compound  symmetry  method  theoretical minimum direct band gap [eV]
Cd2Zn3S2Se3  Imm2  B3LYP  2.047